DFT results

With PBEsol, we obtain for AuRb in Cmcm a density of 6.75 g/cm³ and a states at Fermi level of 0.04 per eV per atom. Experiment gives AuRb (CsCl type, Pm-3m) a density of 6.78 g/cm³.
With r²SCAN+rVV10, we obtain for CuTeSe in Pmn21 a density of 6.86 g/cm³, a cohesive energy of 3.20 eV/atom and a states at Fermi level of 0.46 per eV per atom.
With optB86b-vdW, we obtain for TaHSe2 in R3m a density of 8.33 g/cm³ and an energy above competing phases of -144 meV/atom.
Calculations on ordered ScMg1.5Cd1.5 in R3m with PBEsol yield a density of 5.03 g/cm³ and a states at Fermi level of 0.42 per eV per atom.